Computed values

| Compound | Case | Theory | Remark | (+3/+2) charge transition level above the a-InGaZnO4 VBM [eV] |
|---|---|---|---|---|
| an O vacancy with 2 N in place of 2 O beside it near the interface of amorphous SiO2 on amorphous InGaZnO4 | 3.3 Å into the amorphous InGaZnO4 from interface 1 | r²SCAN | one site in one model; one charge is only metastable; the glass itself may hold the carrier; includes a wider rearrangement of the stack; the same calculation in HSE06 missed its lab check | 2.00 |